formula	system	functional	remark	Fermi-level-independent charge state within the band gap of Si [e]
interstitial H near the interface of Si2N2O on Si(001)	1.0 Å into the Si from interface 1, bonded to 1 Si at charge +1, bonded to 1 Si at charge -1	TASK	one site in one model; shallow levels aren't counted; includes a wider rearrangement of the stack	1
V_Si + 4 H near the Si3N4/Si(001) interface	1.2 Å from interface 1 on the Si side	r²SCAN	one site in one model; shallow levels aren't counted	0.00
N on Si's site with added H near the interface of SiO2 on Si(001) (model 3)	7.3 Å into the Si from interface 1	HISS	one site in one model; shallow levels aren't counted; the passivant doesn't stay bonded at the defect	0.00
Si dangling bond (backed by two N and one O) with an added CH3 near the Si4O5N2/Si(001) interface	a-Si4O5N2 side of interface 1, d = 1.9 Å	r²SCAN	one site in one model; shallow levels aren't counted; a lower structure may be missing	0.00